Simulation summary

Ni-site Co in orthorhombic iron nickel boride (FeNiB2) (space group #38) (site fraction 1/6) was studied in DFT (PBE), where its density of states within about 0.4 eV of the Fermi energy equals 0.456 states/eV per atom, its spin polarization P close to the Fermi level equals -4.94 %, its net spin magnetic moment per cell equals 6.016 μ_B and its largest local magnetic moment (spin contribution) equals 1.078 μ_B.

Within r2SCAN+D3(BJ), a 2D sheet of tolbachite (cupric chloride) (space group #12) (1-layer-thick film) is found to have an electron affinity (EA) of 6.29 eV.

Within DFT (LDA), neutral antisite Tl on the Ga sublattice in hexagonal thallium gallium diselenide (space group #187) (32-atom supercell, referenced to the pure elements) (remark: doubtful: it includes the strain energy of another functional's geometry) is found to have a ΔE_f of 0.56 eV.

Within PBE+D4, the (010) surface of Cd2Hg3Se2Te3 (space group Cm) (4.6 Å film) (remark: doubtful: it includes the strain energy of another functional's geometry) is found to have a specific surface energy of 0.28 J/m^2.

Within DFT (PBEsol), O-site F in cubic magnesia (space group #225) (site fraction 1/16) is found to have an a-axis length of 4.263 Å, a mean distance between the dopant and its 6 nearest neighbours of 2.222 Å and an atomic volume change ΔΩ/Ω_0 of 3.501 %.

The (010) surface of HfTiO4 (space group P21212) (5.1 Å film) was studied in DFT (PBEsol), where its electron affinity (EA) equals 3.71 eV.

Within DFT (r2SCAN), Si-site Zn (site 2 of 2) in trigonal palladium silicide (space group #157) (site fraction 1/9) is found to have an a-axis length of 6.466 Å, a cell parameter along the c axis of 3.545 Å, a mean distance between the dopant and its 9 nearest neighbours of 2.545 Å and an atomic volume change ΔΩ/Ω_0 of 0.788 %.

monoclinic SeS5 (space group #5) was studied in PBE+D3(BJ) (remark: doubtful: the cell and its end members may not have kept one structure), where its mixing energy relative to Se and S in the P3221 structure equals 16.46 meV per atom.

triclinic ScIn2Ga3Al6P12 (space group #1) was studied in DFT (LDA), where its effective mass of electrons equals 0.29 m₀.

Within DFT (PBE), the (11-20) surface of GeSiC (space group P3m1) (5.0 Å film) is found to have a work function of 4.62 eV.

The (100) surface of BaClBr (space group P4/nmm) (7.4 Å film) was studied in DFT (PBEsol), where its E_vac − E_VBM equals 7.27 eV.

Within PBE+D3(BJ), a 2D sheet of monoclinic InTeI (space group #14) (2 layers thick) is found to have an electron affinity (EA) of 4.16 eV.